DFT results

Calculations on the surface reaction IrF5* → IrF4* + F* on the Si-terminated IrSi(011) surface (axes b < a < c) with harmonic transition-state theory on r²SCAN+rVV10//rev-vdW-DF2 (remark: the same calculation in rev-vdW-DF2 missed its lab check on barriers) yield a log10(k_1/s⁻¹), forward step, T = 200 °C of 11.3, a log10(k_1/s⁻¹), forward step, T = 300 °C of 11.6, a log10(k_1/s⁻¹), forward step, T = 400 °C of 11.8 and a lg(k_rev/s⁻¹) at 300 °C, site-normalised, unit coverages of -7.0.

With PBE0-D3(BJ) on r²SCAN+rVV10 geometries, we obtain for the reaction B-N + HF → B-F + H-N of one molecule with one B-N bond in sp²-bonded amorphous phase of BN (at one 1.44 Å bond picked as typical, with the attacked B bonded to 3 N, and the leaving N to 3 B at angles of 104° and 120° to the bond) (remark: the glass is a bond-switching model) a calculated zone-centre energy gap of the cell prior to the molecule's arrival of 4.25 eV.